Calculated properties

Crystal & Space group & Case & Method & Remark & Core-level Ca 2p binding-energy shift (relative to the perfect crystal) [eV] \\
\hline
CaF2 & Fm-3m & interstitial H, charge +1, atom: Ca with 8 F at 2.21 to 2.54 Å and 1 H at 2.26 Å, 2.3 Å from the defect & HSE06 ΔSCF on r2SCAN geometries & such values missed their lab check, which had only other elements & 0.70 \\